Q: What does optB86b-vdW give for rhombohedral InTe (indium(II) telluride) in R$\bar{3}$m, no. 166 (remark: doubtful: the gap is so narrow that the bands may be inverted)?
A: The hole effective mass (harmonic mean over directions) is 0.082 m0.
In the lab, InTe (tetragonal, I4/mcm) shows a hole mass of 0.26 m_e.

Task: estimate the HSE06 result for Rh substituting for Co in MoIr2Co in Cmcm (1 in 8).
Answer: density of states within about 0.4 eV of the Fermi energy 0.602 states/eV per atom